Computed values

r2SCAN+rVV10 gives trigonal Ag2HfBr6 [P-31m, no. 162] an enthalpy of formation of -1.3 eV per atom.